ordered TiCoPdGa0.5Al0.5 (P-4m2), lattice parameters set to Mn2Co2Pd2GaAl values / DFT-PBEsol / N(E) within ~0.2 eV of EF: 0.869 states/eV per atom / spin polarisation near the Fermi level: -4.36 % / highest spin moment of any atom: 0.258 Bohr magnetons
H2Ca2O3 (P-3m1), +0.8% uniaxial strain along [11-20] / ωB97X / calculated electronic band gap: 10.35 eV
Fe6PtGe (P4/mmm) / PET-OMat-S (machine-learned potential) / volume per atom: 12.5 Å³ per atom
ScPt2Ni (I4/mmm) / hybrid DFT (HSE06) (remark: doubtful) / elastic stiffness coefficient c44: 88.82 GPa / Poisson's ratio νH in the Hill approximation: 0.295 / longitudinal sound velocity vl (polycrystalline): 4.654 km/s / isotropic aggregate VS: 2.508 km/s / θD^el: 336.4 K
SnSc2Se2Te2 (C2), ordered, space group C2 / hybrid DFT (HSE06) / energy per atom referenced to the Imm2 atomic arrangement: -11.97 meV per atom
W6PtRh (P4/mmm), +2% uniaxial strain along [001] / DFT (r2SCAN) / calculated electronic band gap: 0.00 eV
Cd2SeTe (P-4m2), +1% uniaxial strain along [100] / DFT-PBEsol (remark: without LO-TO splitting) / maximum zone-center phonon frequency (no LO-TO splitting): 169 cm⁻¹
Zn4S3Te (R3m), at 2 GPa / hybrid DFT (HSE06) / relative change in volume ΔV/V0: -2.548 %
VPd4Au3 (Fmmm) / PBEsol+DMFT / largest long-lived d-shell local moment in the paramagnetic state: 2.218 Bohr magnetons / highest instantaneous on-site magnetic moment of the d electrons: 2.690 Bohr magnetons
ScPtNiGa (P6_3mc) / WC / N(E) within ~0.2 eV of EF: 0.658 states/eV per atom
ordered Ba0.5Sr0.5Ga2O4 (P1) / MACE-MPA-0 (machine-learned potential) / bulk modulus B: 59 GPa
CaMgGe2P4 (I-4) / DFT (LDA) / calculated lowest direct bandgap: 0.867 eV
La3Cu2Ge4 (C2/m), -1.2% uniaxial strain along [100] / DFT-PBEsol / volume per atom: 21.5 Å³ per atom
CsPbInCl6 (P312) / PBEsol+D3(BJ) / calculated electronic band gap: 3.38 eV
TaAs2 (C2/m), uniaxially strained by +3% along [010], zero transverse strain / AM05 / calculated electronic band gap: 0.00 eV
MnAg6Pt2 (Immm), spins ferromagnetic / DFT-PBEsol / total magnetic moment per atom: 0.50 μB per atom
Fe6IrSi (R-3m), lattice parameters set to Fe6IrGa values / PET-OMat-S (machine-learned potential) / bulk modulus B: 149 GPa
Cu2HgSiS4 (I-42m), at 4 GPa / hybrid DFT (HSE06) / calculated electronic band gap: 1.81 eV
Cs2RbFeF6 (I4/m), ↑↓↑↓ spin stacking of (101) planes / DFT-PBEsol / total magnetic moment per atom: 0.00 μB per atom
TiCo2Si6 (P-3m1) / DFT (r2SCAN) / N(E) within ~0.2 eV of EF: 0.337 states/eV per atom
AgBiSb2Te4 (Pmmm) / DFT (r2SCAN) / crystallographic density Dx: 7.296 g/cm^3 / average nearest-neighbor distance ⟨dNN⟩: 3.086 Å
MnFe2Al4 (R-3m) / DFT (r2SCAN) / ΔHf: -0.25 eV/atom
VMo3 (Fm-3m), at a pressure of 5 GPa / DFT-PBEsol / volume per atom: 14.4 Å³ per atom
HfTi2Zn2Al2 (C2/m), under biaxial strain of +2.25% in the (001) plane, other dimensions fixed / hybrid DFT (HSE06) / N(E) within ~0.4 eV of EF: 0.523 states/eV per atom / total energy per atom referenced to zero strain: 13.42 meV per atom / average in-plane stress (tensile positive): 5.536 GPa